formula & space group & method & result \\
\hline
Yb4Rh7Sb6 & Im-3m & r²SCAN & mean Bader charge (Yb) 1.47 e; mean Bader charge (Rh) -0.71 e; mean Bader charge (Sb) -0.15 e \\
Ba3CeMnS6 & R-3c & r2SCAN+rVV10 & mean Bader charge (Ba) 1.48 e; mean Bader charge (Ce) 1.91 e; mean Bader charge (Mn) 1.26 e; mean Bader charge (S) -1.27 e \\
CaU3P4 & Cmmm & r²SCAN & mean Bader charge (Ca) 1.42 e; mean Bader charge (U) 1.72 e; mean Bader charge (P) -1.65 e \\
Ba2ScPd7P3 & I-4m2 & r²SCAN & mean Bader charge (Ba) 1.28 e; mean Bader charge (Sc) 1.68 e; mean Bader charge (Pd) -0.39 e; mean Bader charge (P) -0.51 e \\
Tl2PbCr2O8 & R-3m & r²SCAN & mean Bader charge (Tl) 0.87 e; mean Bader charge (Pb) 1.59 e; mean Bader charge (Cr) 2.16 e; mean Bader charge (O) -0.96 e \\
KCu2Cl4 & Fddd & r2SCAN+U+rVV10 & mean Bader charge (K) 0.86 e; mean Bader charge (Cu) 0.82 e; mean Bader charge (Cl) -0.63 e \\
Sr3Sb2 & I-42d & r2SCAN+rVV10 & mean Bader charge (Sr) 1.37 e; mean Bader charge (Sb) -2.05 e \\
VAgAu4 & Pmmm & r²SCAN & mean Bader charge (V) 1.23 e; mean Bader charge (Ag) 0.25 e; mean Bader charge (Au) -0.37 e \\
ScHf6Zr & Amm2 & r²SCAN & mean Bader charge (Sc) 1.24 e; mean Bader charge (Hf) -0.26 e; mean Bader charge (Zr) 0.31 e \\
ordered ScMg1.5Zn1.5 & R3m & r²SCAN & mean Bader charge (Sc) 1.30 e; mean Bader charge (Mg) 1.29 e; mean Bader charge (Zn) -2.16 e \\
Y3Au2Zn4 & C2/m & r²SCAN & mean Bader charge (Y) 1.72 e; mean Bader charge (Au) -1.62 e; mean Bader charge (Zn) -0.48 e \\
K2ScNpSe4 & P2/m & r2SCAN+rVV10 & mean Bader charge (K) 0.79 e; mean Bader charge (Sc) 1.83 e; mean Bader charge (Np) 1.79 e; mean Bader charge (Se) -1.30 e \\
Mg2ZnGa & P4/mmm & r²SCAN & mean Bader charge (Mg) 1.55 e; mean Bader charge (Zn) -1.52 e; mean Bader charge (Ga) -1.58 e \\
VRuGe & P-3m1 & r²SCAN & mean Bader charge (V) 0.96 e; mean Bader charge (Ru) -0.82 e; mean Bader charge (Ge) -0.14 e \\
La2YRh4Sn3 & P-4m2 & r²SCAN & mean Bader charge (La) 1.56 e; mean Bader charge (Y) 1.52 e; mean Bader charge (Rh) -1.13 e; mean Bader charge (Sn) -0.04 e \\
BaRuAsF & P4/nmm & r²SCAN & mean Bader charge (Ba) 1.55 e; mean Bader charge (Ru) -0.18 e; mean Bader charge (As) -0.51 e; mean Bader charge (F) -0.86 e \\